Calculated properties

| Crystal | System | Functional | Remark | Result |
|---|---|---|---|---|
| hydroxylated (101) face of α-cristobalite SiO$_2$ with 4.9 OH nm⁻² present as single silanols | band of the O-H stretch of OH bonded to Si (one mode per cell) at the reacting site before the step Ga-O-H* + HfCl4 → Ga-O-HfCl3* + HCl (earlier: GaMe3 binds at O-H and loses Me as CH4, then H2O replaces the grafted group's Me with OH, releasing CH4 (twice)), in-plane cell area of 1.6 nm² | PBEsol | such values missed their lab check in r2SCAN+rVV10; another conformer than in r2SCAN+rVV10 | harmonic frequency 3606 cm^-1 |
| bare Mo(110) surface | band of the bend of SiH bonded to four Mo (the higher in wavenumber of 2 such; one mode per cell) at the reacting site before the step SiH2* → SiH* + H* (earlier: SiH4 dissociates at its bond to H, then the fragment gives H to the face), in-plane cell area of 1.1 nm² | rev-vdW-DF2 | not checked against measurements | IR intensity per cell from the dynamic dipole normal to the surface 2.4 km/mol |